r2SCAN gives an orthorhombic InAgSe2(100) slab (slab thickness = 3.7 Å) a specific surface energy of 0.30 J/m2. r2SCAN+D4 gives an InAg2BS4(100) slab (I-4, No. 82) (slab thickness = 8.3 Å) a specific surface energy of 0.83 J/m2.